antiparallel bilayer of WGe2N4 with its upper layer shifted 5/12 of the cell's long diagonal from AbBcBbA AcCbCcA stacking, sites lettered from the bottom, anions in capitals, AbBcBbA BaAcAaB is at 1/3 by r2SCAN+rVV10 (remark: not checked against measurements) => E_rel (reference: AbBcBbA BaAcAaB stacking) 17.71 meV per unit cell, van der Waals gap (distance between facing atomic planes) 2.832 angstrom